DFT results

SG4 run on AlC2N2Zr3 (P3m1) finished: average volume per atom = 13.6 Å^3/atom
HSE run on As4Hg2PbSn (I-42m), on the lattice of Hg2SnGeAs4 finished: calculated bandgap = 0.00 eV
SCAN0 run on FNa3Te (Pm-3m) finished: calculated bandgap = 4.30 eV
MACE-MPA-0 (machine-learned potential) run on BaSn2Te4Tl2 (C2/m), -3% uniaxial strain along [010] finished: average volume per atom = 37.7 Å^3/atom
PET-OMAD-S (machine-learned potential) run on CaInZn2 (P4/mmm) finished: formation energy per atom = -0.16 eV/atom
HLE17 run on Cd2Mg3S2Te3 (R3m) finished: calculated bandgap = 1.47 eV
SCAN0 run on InAl3P2Sb2 (Cm) finished: calculated bandgap = 2.15 eV
GGA-PBEsol run on Ga2AlP2As (P-3m1) finished: intrinsic resistivity at 300 K = 36.4 μΩ cm